Relaxed structures from a DFT study of a Si vacancy near the interface of HfO2/SiO2 on Si(110)

They can include metastable forms and reference structures, such as a clean host or a free molecule. Learned potentials proposed many of the starting structures, and made any amorphous part.

A periodic cell (H4Hf34O130Si121, charge -1, net moment 1 μB), relaxed in r2SCAN:
289
Lattice="10.8885 0 0 0 11.549 0 -0.6497 0.8591 35.8661" pbc="T T T"
Si 2.453 5.9 0.179
Si 8.07 6.05 0.327
Si 1.22 7.954 0.328
Si 6.78 8.039 0.302
Si 2.587 9.911 0.265
Si 6.81 4.014 0.38
Si 7.977 10.099 0.39
Si 8.167 2.111 0.547
Si 2.649 2.19 0.517
Si 1.288 0.286 0.583
Si 6.563 0.437 0.561
Si 1.165 3.992 0.576
Si 3.987 6.029 2.102
Si 5.369 7.977 2.22
Si 3.942 9.866 2.25
Si 5.416 4.133 2.309
Si 9.398 6.043 2.316
Si 10.789 7.978 2.318
Si 9.397 9.919 2.325
Si 5.251 0.267 2.442
Si 3.998 2.241 2.42
Si 9.501 2.164 2.45
Si 10.836 0.237 2.49
Si 10.761 4.122 2.487
Si 2.665 6.063 4.151
Si 6.688 7.97 4.203
Si 2.64 9.871 4.246
Si 6.711 0.254 4.292
Si 2.618 2.229 4.318
Si 8.06 2.189 4.299
Si 6.732 4.145 4.265
Si 1.281 4.162 4.347
Si 8.081 6.071 4.259
Si 1.259 7.968 4.254
Si 8.073 9.88 4.279
Si 1.314 0.26 4.358
Si 3.997 6.067 6.135
Si 5.365 7.982 6.145
Si -0.079 0.273 6.241
Si 5.363 0.274 6.21
Si 4.017 2.213 6.207
Si 9.447 2.207 6.221
Si 5.367 4.145 6.182
Si 9.441 6.074 6.19
Si -0.064 7.98 6.217
Si 4.008 9.895 6.188
Si 9.44 9.896 6.226
Si -0.082 4.15 6.268
Si 1.302 0.28 8.139
Si 6.714 0.284 8.14
Si 2.667 2.206 8.128
Si 6.73 4.139 8.108
Si 2.669 6.067 8.114
Si 8.073 6.082 8.097
Si 1.312 8.003 8.143
Si 6.7 7.999 8.08
Si 2.673 9.919 8.149
Si 8.089 2.209 8.153
Si 1.313 4.136 8.183
Si 8.084 9.908 8.177
Si 9.528 6.087 9.944
Si 9.515 2.188 10.042
Si 5.387 4.118 10.041
Si 5.355 8.022 10.011
Si -0.009 0.285 10.067
Si 5.356 0.285 10.067
Si 3.979 2.22 10.083
Si -0.072 4.15 10.099
Si 4.029 6.049 10.07
Si -0.048 8.025 10.074
Si 9.478 9.954 10.109
Si 3.954 9.936 10.16
Si 6.955 4.103 11.815
Si 8.19 6.07 11.819
Si 6.894 8.011 11.788
Si 6.784 0.333 11.941
Si 2.405 2.205 11.87
Si 8.234 2.157 12.005
Si 2.613 6.034 11.988
Si 1.339 7.983 11.998
Si 1.133 4.146 12.141
Si 2.515 10.038 12.114
Si 8.225 9.991 12.142
Si 1.008 0.36 12.159
Si 5.463 4.174 13.521
Si 3.901 2.439 13.571
Si 5.489 8.038 13.595
Si 5.238 0.552 13.671
Si 9.357 5.975 13.829
Si 4.149 6.079 13.757
Si 4.251 9.987 13.755
Si -0.008 7.748 13.897
Si 9.408 1.853 14.049
Si 10.543 3.97 14.126
Si 9.656 9.67 14.169
O -0.185 10.827 14.803
H 5.882 0.914 14.942
H 8.363 6.173 14.921
O 6.506 8.239 14.87
O 3.338 2.885 15.102
O 5.7 4.044 15.203
O 3.58 5.588 15.269
O 8.401 1.424 15.357
O 0.77 7.727 15.387
O 4.264 9.63 15.402
O 8.819 9.177 15.505
O 0.326 4.195 15.666
Si 4.161 4.133 15.8
Si 7.251 9.187 15.92
O 6.908 10.775 15.954
O 2.293 10.955 16.091
Si 0.672 11.048 16.156
Si 7.675 0.549 16.531
Si 3.361 9.87 16.681
Si 0.977 8.357 16.844
O 0.453 0.916 16.853
O 2.56 8.521 17.095
O 0.258 9.807 17.124
Si -0.146 4.324 17.189
O 9.399 5.232 17.345
O 6.59 1.382 17.444
O 4.08 4.007 17.395
O 6.945 8.539 17.359
O 8.778 11.536 17.598
O 10.369 2.93 17.911
O 0.363 7.511 18.04
O 4.214 10.217 18.03
O 1.021 4.953 18.133
Si 0.479 1.712 18.242
Si 8.598 5.683 18.647
O 7.008 5.84 18.584
O 1.925 2.164 18.865
Si 6.526 1.745 19.03
O 8.957 7.273 19.039
Hf 3.634 3.642 19.248
Hf 6.774 7.88 19.155
O 7.286 3.123 19.307
Si 10.488 7.737 19.425
Hf 9.148 10.972 19.425
O -0.078 0.826 19.527
Si 4.123 9.57 19.534
O 4.688 7.98 19.552
O 4.997 2 19.66
Si 1.141 5.238 19.736
O 7.281 0.554 19.888
O 2.719 5.458 19.927
O 7.716 9.522 19.863
O 8.939 4.951 20.059
O 10.396 9.225 20.057
O 2.644 9.78 20.122
O 0.314 6.551 20.301
O 4.965 4.753 20.381
O 0.504 3.988 20.569
O 5.198 10.204 20.566
Hf 6.926 4.509 20.674
Hf 1.515 1.483 21.001
O 2.959 2.901 21.043
O 6.585 6.681 20.973
Hf 4.361 6.606 21.316
Hf 6.868 10.745 21.506
O 9.002 11.218 21.464
O 3.079 12.009 21.733
Hf 4.522 2.037 21.91
Hf 10.011 4.683 21.911
O 6.309 3.025 22.011
O 2.971 7.919 21.958
O 0.639 11.181 21.983
O 9.429 7.379 22.107
Hf 2.378 9.984 22.103
Hf 9.892 9.377 22.24
O 7.968 4.993 22.498
O 7.693 9.18 22.566
O 5.599 11.951 22.577
O 9.396 2.888 22.691
O 3.369 5.539 22.747
O 0.969 2.114 22.811
Hf 7.602 7.086 22.8
O 0.853 8.742 22.947
O 0.486 5.485 22.989
O 5.491 7.395 23.047
Hf 10.082 0.857 23.203
Hf 1.717 6.947 23.42
O 3.707 2.846 23.66
Hf 7.512 2.902 23.703
O 3.712 9.99 23.704
O 8.16 0.963 23.82
O 9.706 10.481 23.878
O 5.931 4.664 24.416
Hf 3.965 4.787 24.479
Hf 4.911 11.655 24.532
Hf 4.795 8.471 24.583
O 6.208 10.094 24.629
Hf 1.848 2.26 24.695
O 8.265 6.701 24.731
O 5.993 1.847 24.766
O 3.256 7.08 24.803
O 0.124 1.122 24.988
O 3.071 0.743 25.223
O 2.04 4.241 25.228
O 0.618 6.78 25.345
Hf 8.199 10.527 25.388
O 7.899 3.496 25.613
Hf 7.095 5.42 25.998
O 5.808 7.066 25.964
O 9.623 9.194 25.971
Hf 9.733 7.316 26.102
O 8.81 12.028 26.45
O 3.858 5.379 26.613
O 4.426 9.206 26.572
O 5.198 11.785 26.601
Hf 6.406 2.31 26.711
Hf 1.715 5.643 26.753
O 1.542 2.031 26.859
Hf -0.168 12.061 27.027
O 7.313 9.838 27.073
O 4.361 2.541 27.166
O 8.527 6.115 27.313
O 1.686 10.82 27.347
Hf 3.197 0.783 27.378
O 6.193 4.24 27.391
Hf 4.405 7.305 27.431
O 0.101 4.671 27.545
O 2.386 7.509 27.583
Hf 5.646 10.183 27.881
O -0.207 7.44 27.978
Hf 1.077 9.028 28.251
Hf 4.357 4.154 28.404
O 2.42 4.534 28.436
O 6.785 1.608 28.492
O -0.489 1.758 28.458
O 10.348 10.454 28.459
Hf 0.992 3.034 28.683
O 5.303 8.475 28.902
Hf 9.74 5.681 28.966
O 4.867 6.036 29.003
O 4.243 11.421 28.989
O 2.592 1.828 29.236
O 8.232 4.613 29.706
O 8.017 11.278 29.668
Si 9.489 10.64 29.834
Si 7.281 1.144 29.947
O 0.176 4.356 30.11
O 1.718 8.969 30.056
O 4.642 3.287 30.314
O 9.23 9.168 30.348
Hf 4.073 1.133 30.56
O 8.311 2.181 30.61
Hf 5.34 7.212 30.606
O 9.708 6.729 30.651
O 5.996 0.904 30.89
O -0.493 11.498 30.857
O 7.202 7.565 31.021
Si 8.156 3.734 31.053
Si 8.769 7.902 31.215
O 3.982 8.402 31.344
Si 2.387 8.49 31.473
O 0.429 2.322 31.595
Si 0.046 3.907 31.683
Si 5.173 4.045 31.708
O 4.813 5.594 31.685
O 6.773 3.901 31.858
O 1.796 7.038 31.881
Si -0.225 0.911 32.112
O 9.379 4.074 32.087
O 3.279 11.776 32.099
O 1.098 4.665 32.646
O 1.995 9.51 32.654
O 4.434 3.129 32.842
O 8.978 8.334 32.762
O 9.302 1.158 32.942
Si 2.276 11.029 33.13
O 0.855 11.787 33.087
Si 1.296 6.205 33.167
O -0.171 6.642 33.645
Si 9.607 7.708 34.094
Si 9.028 1.217 34.531
Si 4.403 3.105 34.477
O 2.289 6.433 34.45
O 2.76 10.968 34.684
O 8.201 2.555 34.941
O 8.468 6.919 34.921
O 5.092 1.74 35.033
O 2.863 3.124 34.964
O 5.176 4.457 34.962
O -0.579 8.866 34.986
H 5.233 8.877 34.971
O 8.27 11.391 34.955
O -0.425 1.349 35.225
H -0.426 4.666 35.3

A periodic cell (H4Hf34O130Si121, charge -1, net moment 1 μB), relaxed in r2SCAN:
289
Lattice="10.8885 0 0 0 11.549 0 -0.6497 0.8591 35.8661" pbc="T T T"
Si 2.428 5.799 0.181
Si 8.049 5.938 0.286
Si 1.205 7.855 0.331
Si 6.738 7.911 0.271
Si 2.572 9.811 0.26
Si 7.933 9.977 0.337
Si 6.785 3.902 0.365
Si 6.52 0.315 0.522
Si 8.124 1.989 0.541
Si 2.615 2.073 0.473
Si 1.136 3.88 0.535
Si 1.254 0.167 0.58
Si 3.953 5.892 2.095
Si 5.332 7.837 2.195
Si 3.912 9.73 2.236
Si 5.38 3.996 2.294
Si 9.367 5.906 2.281
Si 10.754 7.846 2.298
Si 9.357 9.784 2.271
Si 5.21 0.135 2.406
Si 9.46 2.027 2.44
Si 3.955 2.107 2.389
Si 10.727 3.981 2.449
Si 10.795 0.1 2.477
Si 2.621 5.903 4.133
Si 8.039 5.914 4.223
Si 1.218 7.811 4.229
Si 6.647 7.812 4.173
Si 2.597 9.716 4.22
Si 8.027 9.727 4.219
Si 1.271 0.105 4.342
Si 6.668 0.104 4.256
Si 8.017 2.036 4.289
Si 2.573 2.076 4.292
Si 1.233 4.006 4.318
Si 6.689 3.988 4.254
Si 3.949 5.884 6.115
Si 5.312 7.802 6.112
Si 3.959 2.044 6.191
Si 9.397 2.033 6.215
Si 5.321 3.965 6.174
Si 10.749 3.974 6.235
Si 9.386 5.897 6.159
Si -0.112 7.802 6.177
Si 3.966 9.724 6.152
Si 9.39 9.721 6.158
Si 10.758 11.649 6.217
Si 5.311 11.66 6.171
Si 6.636 7.797 8.048
Si 2.602 2.024 8.119
Si 6.671 3.934 8.114
Si 2.615 5.848 8.089
Si 8.009 5.883 8.065
Si 1.272 7.803 8.092
Si 2.623 9.733 8.099
Si 8.009 9.716 8.078
Si 1.249 11.637 8.111
Si 6.661 11.659 8.096
Si 8.048 2.021 8.159
Si 1.236 3.944 8.155
Si 9.445 5.893 9.918
Si 5.235 7.784 9.948
Si 3.97 5.798 10.05
Si -0.115 7.823 9.988
Si 9.393 9.738 9.979
Si -0.077 11.609 10.026
Si 5.304 11.671 10.022
Si 3.879 2.016 10.104
Si 9.475 1.981 10.066
Si 5.366 3.866 10.085
Si -0.137 3.965 10.084
Si 3.926 9.746 10.085
Si 6.693 7.741 11.75
Si 8.075 5.857 11.782
Si 2.284 1.957 11.926
Si 6.977 3.803 11.889
Si 1.291 7.78 11.879
Si 8.005 9.684 11.886
Si 6.737 11.682 11.893
Si 2.577 5.837 11.98
Si 2.477 9.813 11.993
Si 8.341 1.842 12.134
Si 1.078 3.967 12.122
Si 0.912 11.569 12.131
Si 5.419 3.996 13.542
Si 5.167 0.373 13.603
Si 3.826 2.274 13.591
Si 5.379 7.924 13.642
Si -0.112 7.749 13.716
Si 9.447 9.659 13.742
Si 4.105 9.848 13.709
Si 4.108 5.919 13.778
Si 9.262 5.962 13.765
Si 10.523 4.037 14.133
Si 9.554 1.847 14.373
H 5.829 0.667 14.881
H 8.294 6.15 14.886
O 6.326 8.251 14.947
O 0.079 1.184 15.023
O 3.287 2.724 15.134
O 5.649 3.859 15.225
O 0.708 7.737 15.191
O 8.714 9.225 15.197
O 3.542 5.416 15.284
O 8.35 1.421 15.442
O 3.912 9.615 15.355
O 0.402 4.42 15.585
Si 4.117 3.967 15.836
O 0.245 10.245 15.759
Si 7.249 9.187 15.868
Si 0.826 11.722 16.032
O 6.86 10.759 16.063
O 2.453 11.549 16.134
Si 0.699 8.817 16.374
Si 7.605 0.546 16.611
Si 3.209 10.183 16.665
Si 0.02 4.521 17.13
O 2.121 9.052 17.104
O 7.141 8.515 17.327
O 4.04 3.887 17.439
O 9.556 5.39 17.424
O 6.519 1.401 17.5
O 0.489 0.559 17.57
O -0.297 8.434 17.578
O -0.285 3.05 17.742
O 8.737 11.608 17.665
O 1.214 5.214 17.985
O 4.171 10.298 17.983
Si 0.485 1.866 18.49
O 7.103 5.929 18.604
Si 8.694 5.805 18.703
Si 6.493 1.844 19.069
O 1.944 2.287 19.061
Hf 6.848 7.997 19.149
Si 10.447 8.168 19.141
O 9.002 7.384 19.163
O 7.269 3.226 19.278
Hf 3.624 3.753 19.341
O 4.754 8.122 19.544
Si 4.139 9.696 19.513
Hf 9.151 11.243 19.52
Si 1.292 5.676 19.556
O 4.985 2.099 19.735
O 0.649 7.155 19.752
O 7.713 9.689 19.844
O -0.236 1.276 19.856
O 2.871 5.709 19.868
O 7.284 0.708 19.97
O 10.364 9.538 20.008
O 8.987 5.018 20.091
O 2.676 9.903 20.149
O 5.01 4.826 20.437
O 0.574 4.548 20.453
O 5.195 10.374 20.538
Hf 6.978 4.601 20.678
O 6.63 6.772 20.967
Hf 1.599 1.538 21.138
O 2.996 3.026 21.161
Hf 4.417 6.704 21.311
Hf 6.873 10.807 21.52
O 8.985 11.336 21.568
O 3.162 0.543 21.86
Hf 10.076 4.743 21.917
Hf 4.59 2.143 21.978
O 6.379 3.113 22.03
O 3.041 8.018 21.981
O 0.7 11.271 22.02
O 9.513 7.464 22.069
Hf 2.451 10.053 22.142
Hf 9.938 9.463 22.224
O 8.044 5.082 22.506
O 7.739 9.234 22.531
O 5.672 12.042 22.622
O 9.434 2.945 22.676
O 3.416 5.638 22.756
Hf 7.678 7.166 22.786
O 0.994 2.253 22.869
O 0.906 8.827 22.946
O 0.516 5.611 22.989
O 5.568 7.469 23.067
Hf 10.108 0.933 23.24
Hf 1.776 7.039 23.443
O 3.752 2.942 23.724
Hf 7.567 2.981 23.729
O 3.794 10.052 23.739
O 8.239 1.067 23.94
O 9.735 10.522 23.889
O 5.976 4.744 24.423
Hf 4.008 4.887 24.501
Hf 4.88 8.53 24.609
O 6.297 10.155 24.643
Hf 4.989 11.712 24.568
O 8.315 6.812 24.738
O 6.027 1.937 24.779
Hf 1.915 2.326 24.757
O 3.324 7.163 24.818
O 0.196 1.153 25.015
O 3.15 0.798 25.262
O 2.075 4.316 25.26
O 0.676 6.846 25.361
Hf 8.28 10.569 25.434
O 7.954 3.577 25.631
Hf 7.146 5.496 25.999
O 5.853 7.124 25.992
O 9.76 9.279 26.026
Hf 9.794 7.391 26.111
O 8.869 12.059 26.512
O 3.885 5.448 26.638
O 4.502 9.274 26.608
O 5.306 11.843 26.636
Hf 6.451 2.383 26.726
Hf 1.741 5.701 26.796
O 1.607 2.072 26.889
O 7.383 9.813 27.082
Hf -0.099 12.08 27.051
O 4.406 2.588 27.188
O 8.581 6.173 27.314
Hf 3.269 0.818 27.411
O 6.221 4.321 27.381
O 1.743 10.862 27.381
Hf 4.454 7.368 27.459
O 0.141 4.68 27.561
O 2.443 7.572 27.598
Hf 5.736 10.22 27.919
O -0.125 7.432 27.977
Hf 1.115 9.061 28.259
Hf 4.397 4.206 28.414
O 6.83 1.73 28.523
O -0.42 1.767 28.49
O 2.458 4.577 28.467
O -0.505 10.46 28.481
Hf 1.042 3.061 28.708
O 5.358 8.522 28.945
Hf 9.77 5.694 28.964
O 4.893 6.083 29.027
O 4.313 11.462 29.013
O 2.638 1.847 29.267
O 8.034 11.336 29.617
O 8.256 4.643 29.723
Si 9.486 10.651 29.827
Si 7.317 1.202 29.956
O 0.195 4.365 30.124
O 1.725 8.968 30.07
O 4.684 3.315 30.307
O 9.135 9.195 30.334
Hf 4.113 1.159 30.598
O 8.357 2.214 30.641
O 9.748 6.772 30.625
Hf 5.348 7.224 30.644
O 6.041 0.94 30.906
O -0.489 11.472 30.87
Si 8.179 3.768 31.073
O 7.216 7.515 31.064
Si 8.774 7.905 31.212
O 3.984 8.413 31.37
Si 2.387 8.486 31.487
O 0.415 2.314 31.596
Si 0.059 3.903 31.692
Si 5.19 4.051 31.717
O 4.811 5.597 31.716
O 6.791 3.925 31.877
O 1.808 7.028 31.892
Si -0.22 0.898 32.116
O 9.4 4.109 32.108
O 3.31 11.756 32.114
O 1.134 4.637 32.644
O 1.973 9.506 32.657
O 4.442 3.075 32.805
O 9.013 8.323 32.756
O 9.296 1.11 32.935
Si 2.287 11.018 33.135
O 0.881 11.803 33.088
Si 1.311 6.176 33.166
O -0.166 6.593 33.639
Si 9.599 7.647 34.083
Si 4.383 3.007 34.444
Si 8.984 1.11 34.516
O 2.296 6.38 34.456
O 2.758 10.918 34.692
O 8.17 2.451 34.938
O 2.838 3.005 34.922
O 5.144 4.356 34.95
O 8.441 6.841 34.871
H 5.187 8.736 34.943
O 8.198 11.283 34.885
O 5.073 1.637 34.984
O -0.605 8.789 35.003
O -0.485 1.19 35.243
H -0.453 4.567 35.256

A periodic cell (H4Hf34O130Si121), relaxed in r2SCAN:
289
Lattice="10.8885 0 0 0 11.549 0 -0.6497 0.8591 35.8661" pbc="T T T"
Si 2.396 5.766 0.186
Si 8.025 5.904 0.288
Si 1.179 7.825 0.339
Si 6.702 7.869 0.271
Si 2.551 9.78 0.258
Si 7.891 9.94 0.322
Si 6.76 3.869 0.379
Si 6.482 0.282 0.52
Si 2.582 2.039 0.466
Si 1.103 3.845 0.534
Si 1.227 0.126 0.59
Si 8.091 1.95 0.552
Si 3.916 5.847 2.107
Si 5.298 7.791 2.198
Si 3.88 9.686 2.244
Si 5.346 3.951 2.306
Si 9.338 5.864 2.289
Si 10.723 7.805 2.307
Si 9.324 9.742 2.258
Si 5.172 0.093 2.409
Si 3.914 2.064 2.395
Si 9.428 1.982 2.452
Si 10.694 3.936 2.453
Si 10.764 11.606 2.488
Si 2.58 5.85 4.144
Si 8.004 5.862 4.23
Si 1.178 7.758 4.244
Si 6.612 7.76 4.173
Si 2.559 9.663 4.229
Si 7.989 9.678 4.202
Si 2.534 2.026 4.304
Si 7.981 1.986 4.299
Si 6.652 3.937 4.266
Si 1.192 3.954 4.327
Si 6.63 11.605 4.259
Si 1.235 11.603 4.355
Si 3.906 5.824 6.126
Si 5.27 7.739 6.107
Si 9.347 9.663 6.141
Si 3.92 1.988 6.207
Si 9.354 1.978 6.232
Si 5.281 3.908 6.185
Si 10.707 3.918 6.246
Si 9.337 5.835 6.178
Si 10.73 7.74 6.193
Si 3.93 9.666 6.159
Si 5.272 11.605 6.177
Si 10.713 11.592 6.223
Si 6.588 7.723 8.041
Si 7.948 9.646 8.04
Si 2.556 1.969 8.138
Si 6.605 3.857 8.141
Si 2.58 5.786 8.109
Si 7.956 5.806 8.091
Si 1.231 7.736 8.11
Si 2.586 9.663 8.109
Si 1.225 11.575 8.105
Si 6.609 11.6 8.11
Si 8.002 1.96 8.177
Si 1.194 3.887 8.166
Si 9.406 5.821 9.94
Si 5.203 7.701 9.947
Si 9.327 9.649 9.927
Si -0.149 7.745 10.011
Si -0.179 11.537 9.964
Si 5.244 11.616 10.042
Si 9.423 1.938 10.094
Si 5.295 3.777 10.124
Si -0.159 3.907 10.106
Si 3.927 5.722 10.079
Si 3.898 9.666 10.089
Si 3.77 1.916 10.163
Si 6.674 7.678 11.731
Si 8.06 5.803 11.819
Si 7.904 9.67 11.795
Si 6.934 3.756 11.903
Si 1.238 7.638 11.932
Si 6.666 11.671 11.915
Si 2.511 9.61 12.042
Si 0.9 11.317 12.017
Si 2.178 1.868 12.059
Si 2.598 5.757 12.052
Si 8.3 1.815 12.168
Si 1.038 3.916 12.164
O 10.595 10.832 13.114
Si 9.49 9.624 13.481
Si 5.396 3.934 13.566
Si 5.102 11.859 13.642
Si 3.776 2.224 13.67
Si 5.488 7.922 13.682
Si 9.204 5.889 13.843
Si -0.193 7.694 13.762
Si 4.111 9.757 13.785
Si 4.172 5.904 13.852
Si 10.534 4.013 14.187
Si 9.519 1.859 14.456
O 6.613 8.399 14.796
H 5.773 0.572 14.917
H 8.217 6.061 14.948
O -0.045 1.014 15.045
O 8.885 9.702 15.043
O 3.275 2.714 15.201
O 5.661 3.777 15.233
O 0.551 8.056 15.213
O 3.607 5.398 15.347
O 3.927 9.486 15.419
O 8.257 1.538 15.456
O 0.464 4.433 15.585
Si 7.45 9.344 15.804
Si 4.153 3.933 15.896
Si 0.756 11.531 16.034
O 2.421 11.478 15.964
O 6.894 10.835 16.121
Si 0.548 9.212 16.35
Si 7.587 0.65 16.666
Si 3.17 10.169 16.658
Si 0.116 4.501 17.15
O 1.996 9.142 17.118
O 7.395 8.556 17.206
O 6.456 1.449 17.528
O 4.112 3.861 17.487
O 9.693 5.42 17.462
O 10.383 8.861 17.538
O 0.574 0.509 17.566
O -0.229 3.015 17.693
O 8.774 11.781 17.674
O 1.362 5.134 17.976
O 4.136 10.345 17.958
Si 0.529 1.831 18.468
O 7.175 5.995 18.497
Si 8.755 5.841 18.695
Hf 6.898 8.033 19.035
Si 10.444 8.314 19.047
Si 6.465 1.89 19.1
O 1.96 2.296 19.071
O 9.073 7.421 19.142
O 7.258 3.265 19.267
Hf 3.593 3.816 19.376
O 0.768 7.334 19.416
Si 1.356 5.828 19.474
O 4.818 8.188 19.465
Si 4.158 9.74 19.493
Hf 9.148 11.286 19.527
O -0.21 1.274 19.836
O 4.968 2.143 19.771
O 2.922 5.824 19.85
O 7.709 9.733 19.767
O 7.274 0.748 19.979
O 10.366 9.589 20.048
O 8.97 5.046 20.084
O 2.699 9.927 20.146
O 0.56 4.833 20.438
O 5.019 4.866 20.433
O 5.203 10.429 20.519
Hf 6.986 4.629 20.677
O 6.667 6.826 20.897
Hf 1.616 1.534 21.142
O 2.984 3.064 21.175
Hf 4.456 6.753 21.294
Hf 6.878 10.835 21.509
O 8.99 11.372 21.556
O 3.188 0.563 21.857
Hf 10.084 4.915 21.936
Hf 4.601 2.174 21.983
O 6.391 3.146 22.021
O 3.066 8.049 21.963
O 0.717 11.279 22.016
O 9.573 7.404 22.066
Hf 2.479 10.075 22.143
Hf 9.972 9.477 22.223
O 8.019 5.13 22.506
O 7.8 9.237 22.455
O 5.696 12.072 22.614
O 9.48 3.057 22.672
O 3.477 5.678 22.749
Hf 7.69 7.196 22.762
O 1.019 2.25 22.87
O 0.931 8.842 22.949
O 0.595 5.611 23.042
O 5.605 7.517 23.038
Hf 10.12 0.984 23.236
Hf 1.824 7.067 23.455
O 3.766 2.969 23.724
Hf 7.603 3.05 23.713
O 3.829 10.074 23.734
O 8.266 1.149 23.913
O 9.731 10.556 23.869
O 5.999 4.775 24.419
Hf 4.032 4.905 24.499
Hf 4.922 8.559 24.609
O 6.349 10.178 24.61
Hf 5.029 11.744 24.571
O 8.335 6.865 24.726
O 6.049 1.972 24.77
Hf 1.933 2.344 24.759
O 3.367 7.195 24.817
O 0.206 1.174 25.015
O 3.182 0.819 25.258
O 2.099 4.331 25.268
O 0.707 6.875 25.372
Hf 8.313 10.568 25.45
O 7.98 3.615 25.627
Hf 7.169 5.528 25.996
O 5.875 7.15 25.987
O 9.824 9.314 26.029
Hf 9.822 7.419 26.109
O 8.878 12.075 26.506
O 3.904 5.47 26.636
O 4.536 9.301 26.601
O 5.354 11.857 26.632
Hf 6.483 2.409 26.716
Hf 1.759 5.712 26.803
O 1.625 2.078 26.887
Hf -0.081 12.089 27.05
O 7.411 9.787 27.075
O 4.43 2.598 27.188
O 8.606 6.195 27.306
Hf 3.292 0.83 27.407
O 6.238 4.347 27.368
O 1.755 10.878 27.382
Hf 4.469 7.389 27.453
O 0.158 4.691 27.565
O 2.462 7.591 27.598
Hf 5.772 10.233 27.921
O -0.109 7.443 27.98
Hf 1.126 9.075 28.259
Hf 4.42 4.219 28.408
O -0.403 1.775 28.488
O 6.848 1.77 28.524
O 2.479 4.582 28.466
O -0.498 10.468 28.49
Hf 1.058 3.07 28.704
O 5.365 8.543 28.948
Hf 9.782 5.702 28.961
O 4.906 6.1 29.022
O 4.333 11.471 29.006
O 2.648 1.846 29.266
O 8.034 11.351 29.596
O 8.265 4.651 29.721
Si 9.483 10.659 29.828
Si 7.325 1.22 29.951
O 0.203 4.365 30.127
O 1.722 8.97 30.076
O 4.685 3.32 30.306
O 9.115 9.212 30.35
Hf 4.117 1.161 30.596
O 9.755 6.786 30.621
Hf 5.346 7.232 30.643
O 8.367 2.221 30.651
O 6.048 0.952 30.9
O -0.497 11.477 30.88
Si 8.181 3.778 31.072
O 7.215 7.509 31.064
Si 8.77 7.907 31.21
O 3.978 8.415 31.378
Si 2.382 8.49 31.492
O 0.406 2.316 31.615
Si 0.056 3.905 31.693
Si 5.189 4.056 31.714
O 4.808 5.601 31.715
O 6.79 3.931 31.875
O 1.799 7.036 31.911
Si -0.228 0.899 32.125
O 9.399 4.123 32.11
O 3.308 11.766 32.125
O 1.131 4.636 32.651
O 1.966 9.513 32.661
O 4.438 3.078 32.807
O 9.002 8.306 32.764
O 9.285 1.1 32.947
Si 2.281 11.024 33.137
O 0.874 11.81 33.105
Si 1.303 6.172 33.173
O -0.171 6.581 33.666
Si 9.577 7.625 34.09
Si 4.36 2.99 34.44
Si 8.949 1.073 34.517
O 2.284 6.36 34.474
O 2.742 10.906 34.704
O 2.815 2.979 34.926
O 8.419 6.812 34.879
O 8.141 11.25 34.866
O 5.044 1.617 34.986
O 8.145 2.417 34.956
O 5.114 4.334 34.972
H 5.144 8.685 34.95
O 10.245 8.766 35.029
O -0.538 1.117 35.279
H -0.498 4.534 35.265
